Simulation summary

r2SCAN gives HfTa₂WC₄ [R3m, rhombohedral] (-3% isotropic strain within the (0001) plane) a lattice constant a of 3.068 Å, a unit cell dimension c of 63.43 Å, a volumetric mass density of 14.88 g/cm3, a mean distance to the closest neighbouring atom of 2.197 Å, a shortest C–X distance (X in the first shell) of 2.167 Å and a longest C–X distance (X = first-shell neighbor) of 2.253 Å.
PBEsol predicts that ordered Ge₀.₂₅Si₀.₇₅O₂ [Cmmm, orthorhombic] (+1.6% isotropic strain within the (001) plane) has a lattice constant a of 6.082 Å, a lattice constant b of 6.130 Å, a unit cell dimension c of 5.429 Å, a volumetric mass density of 4.674 g/cm3, a mean distance to the closest neighbouring atom of 1.780 Å and a shortest O–X distance (X in the first shell) of 1.763 Å.
PBE gives ZrMoC₂ [R-3m, rhombohedral] (at a pressure of 9 GPa) a lattice constant a of 3.161 Å, a unit cell dimension c of 15.53 Å, a volumetric mass density of 7.827 g/cm3, a mean distance to the closest neighbouring atom of 2.215 Å and a mean bond length between the Zr site and its 6 nearest neighbours of 2.285 Å.
In the lab, unstrained LaAs (NaCl type (B1), Fm-3m) shows a = 6.13 Å. PBEsol gives rock-salt LaAs [Fm-3m] (+1% uniaxial strain along [111]) a lattice constant a of 6.118 Å, a volumetric mass density of 6.204 g/cm3, a mean distance to the closest neighbouring atom of 3.059 Å, a shortest La–X distance (X in the first shell) of 3.059 Å, a longest La–X distance (X = first-shell neighbor) of 3.059 Å and an average transverse strain of -0.320 %.